DFT results

Task: estimate the optB88-vdW//rev-vdW-DF2 result for Rh(111): N$_{2}$* → 2 N* (remark: not checked against measurements).
Answer: Δ$_{r}$E for separately adsorbed species -0.19 eV